First-principles data

Calculations on CdPb3Se4 [Pm-3m] with HSEsol (remark: doubtful: the cell and its end members may not have kept one structure) yield an energy of mixing from PbSe and CdSe in the Fm-3m structure of 46.55 meV/atom.